[r2SCAN] KLaAlNbO6 [F-43m]: shear modulus G = 111 GPa, modulus of elasticity in tension = 278 GPa
[r2SCAN] Sc2Se3 [R-3m]: shear modulus G = 17 GPa, modulus of elasticity in tension = 41 GPa
[r2SCAN] LaNdO₄ [Cm]: shear modulus G = 57 GPa, modulus of elasticity in tension = 149 GPa
[r²SCAN+rVV10] NaLi2In3Se3S3 [I212121]: shear modulus G = 13 GPa, modulus of elasticity in tension = 34 GPa